Simulation summary

Compound; System; Theory; Remark; log10 of the forward rate coefficient in s⁻¹ at 200 °C; log10 of the forward rate coefficient in s⁻¹ at 300 °C; log10 of the forward rate coefficient in s⁻¹ at 400 °C
the reaction Ru(EtCp)(dmpd)* → Ru(CH3C(CH2)CHC(CH2)CH2)(EtCp)* + H* on Ru(10-15) precovered with 5.9 CO per nm²; 1.69 nm² cell, dmpd: 2,4-dimethylpentadienyl; harmonic transition-state theory on optB88-vdW//rev-vdW-DF2; "the same calculation in rev-vdW-DF2 missed its lab check on clean surfaces' barriers; may be too fast, as any rise to the separated fragments isn't counted"; 6.1; 7.4; 8.3